In<sub>3</sub>Se<sub>4</sub> [#166], point defect Hf<sub>In</sub> (6-fold site), 1-in-12 replacement by r2SCAN meta-GGA => density of states within about 0.4 eV of the Fermi energy 0.321 states/eV per atom